According to r2SCAN, with independent particles, oP10-FeB₄ (gap: HSE06, wavelength: 450, period: 100, width: 30, height: 150) has a Re(ñ) of the film at 450 nm of 3.86 and an extinction coefficient k of the film at 450 nm of 1.86.